First-principles data

PBE+D3(BJ) run on GeSiC2 [P-6m2], -2% uniaxial strain along [1-100] finished: lattice constant a = 3.120 Å, lattice constant c = 6.661 Å, density = 3.639 g/cm³, mean distance to the nearest neighbour = 1.807 Å, shortest distance from Ge to its first shell of neighbours = 1.808 Å, longest distance from Ge to its first shell of neighbours = 1.817 Å